First-principles data

With r²SCAN+rVV10, we obtain for initially bare ZrN(100), after replacing 4.8 N per nm² by 3 Cl each (in-plane supercell area: 0.84 nm2) (remark: a rebuilt layer, which a real surface needn't reach) a mean Bader charge of added Cl bonded to 2 Zr of -0.66 e and a ⟨d(Cl–Zr)⟩ for added Cl bonded to 2 Zr of 2.536 Å. With r²SCAN+rVV10, we obtain for the (1-102) surface of α-Al2O3 with 8.2 HBr per nm² adsorbed on the clean surface (in-plane supercell area: 1.22 nm2) (remark: a rebuilt layer, which a real surface needn't reach) a mean Bader charge of added Br bonded to 1 Al of -0.77 e and a ⟨d(Br–Al)⟩ for added Br bonded to 1 Al of 2.352 Å. With r²SCAN+rVV10, we obtain for the SrO-terminated (001) surface of tetragonal SrTiO3, bare before adsorbing 9.9 HF per nm² (in-plane supercell area: 1.21 nm2) (remark: a rebuilt layer, which a real surface needn't reach) a mean Bader charge of added F bonded to 2 Sr of -0.84 e and a ⟨d(F–Sr)⟩ for added F bonded to 2 Sr of 2.448 Å.